DFT results

Q: What does G0W0 with spin-orbit coupling give for In₂Ga₄O₉ [P3̄c1, #165]?
A: The calculated band gap is 4.12 eV.

Task: estimate the HSE06 result for PbS₂ [I4/mcm, #140].
Answer: calculated min. direct gap 1.34 eV

Task: estimate the r²SCAN result for Ca₃UO₆ [P2₁/c, #14].
Answer: magnetization M 0.00 μB per atom

Task: estimate the vdW-DF3-opt2 result for 3R-TaS₂.
Answer: sliding barrier ΔE_slide 1.69 meV Å⁻² and energy barrier for interlayer sliding at the more resistant gap if two exist 1.69 meV Å⁻²

Q: What does G₀W₀@r2SCAN give for Sr₃GaN₃ [P6₃/m, #176] (start: r²SCAN)?
A: The minimum over k of E_c(k) − E_v(k) in r2SCAN-based G0W0 is 1.53 eV and the direct QP gap minus fundamental QP gap (G_0W_0 from r2SCAN) is 0.10 eV.

Q: What does PBEsol give for La₃Co [Pnma, #62]?
A: The ΔH_f is -0.09 eV/atom.

Q: What does r²SCAN give for CuGeAsSe [Pca2₁, #29]?
A: The G-modulus is 35 GPa and the elastic modulus is 90 GPa.

Q: What does r2SCAN+rVV10 give for a Mg₂CdS₃(101̄) slab [C2/m, #12]?
A: The ionization energy (IE) calculated with a semilocal XC functional is 5.37 eV and the electron affinity χ from a semilocal functional is 3.16 eV.